DFT results

Within DFT-PBEsol, rhombohedral nickel trifluoride (R-3c, #167) is found to have a lowest zone-center optical phonon frequency (negative if imaginary) of -297.5 cm⁻¹.
HfPd2Ni (I4/mmm, #139) was studied in DFT-PBEsol (remark: doubtful: differences from other cells or methods may come from unequal k-meshes, smearings or other settings), where its lowest zone-center optical phonon frequency (negative if imaginary) equals 134.0 cm⁻¹.